Simulation summary

We ran DFT (r2SCAN) on monoclinic Ca2YC6 (No. 12) and found that its contrast of the reflectance between polarisations at 633 nm is 38 points, its mean ε2 of the transitions between bands from 800 to 2500 nm is 4.0, its mean absorption of a small sphere in water from 700 to 1350 nm is 38.9 μm² per μm³ and its mean absorption of a small sphere in water from 400 to 700 nm is 7.6 μm² per μm³. When monoclinic Hf2O3Se (No. 4) is calculated with DD-RSH-CAM with spin-orbit coupling, the calculated excess of the least direct gap over the band gap by DD-RSH-CAM is 0.14 eV. When cubic Tl2GaSn(AsO4)3 (No. 198) is calculated with DFT (r2SCAN), the net moment is 0.00 μB per atom. When AlSi2C4P (I-42m) is calculated with r2SCAN, harmonic, the lowest optical phonon at Γ (negative if imaginary) by r2SCAN is 364 cm⁻¹, the highest phonon at Γ without the LO shift by r2SCAN is 876 cm⁻¹, the lowest phonon among the waves that double the cell (negative if imaginary) by r2SCAN is 258 cm⁻¹, the most imaginary phonon (negative, or 0 if there is none) by r2SCAN is 0 cm⁻¹, the top of the phonon spectrum by r2SCAN is 972 cm⁻¹ and the mean phonon frequency by r2SCAN is 592 cm⁻¹. We ran phonons alone in r2SCAN, at 300 K on Pd3Au2Cd (C2/m) and found that its mean free path of electrons at 300 K in r2SCAN is 44.8 nm. When cubic Lu2FeCo3 (No. 212) is calculated with DFT (r2SCAN), the mean linear thermal expansion at 300 K in the full quasi-harmonic approximation by r2SCAN is 12.5 10⁻⁶/K and the share of the positive part of the expansion at 300 K that modes with a negative Grüneisen parameter cancel, by r2SCAN is 0.00 %. When cubic Ti6SnTe (No. 200) is calculated with r2SCAN+rVV10, the density is 6.24 g/cm³, the energy above competing phases is 21 meV/atom, the cohesive energy is 4.82 eV/atom and the states at Fermi level is 0.70 per eV per atom. We ran DFT (r2SCAN) on tetragonal RuTa2O6 (No. 136) and found that its volume is 11.5 Å³ per atom. We ran r2SCAN+D4 on GeO(SeO3) (Pnma) and found that its static permittivity is 9.1. When a rhombohedral WSi12As6(2-1-19) slab (No. 148) is calculated with DFT (r2SCAN) (remark: perhaps lowered by a distortion), the surface energy is 0.49 J/m². When monoclinic Ba2SrCa2Ge2N6 (No. 12) is calculated with DFT (r2SCAN), the energy of formation is -0.77 eV per atom. When monoclinic Cu3GeO4 (No. 12) is calculated with DFT (r2SCAN) (remark: the magnetic order is undecided), the net moment is 0.12 μB per atom.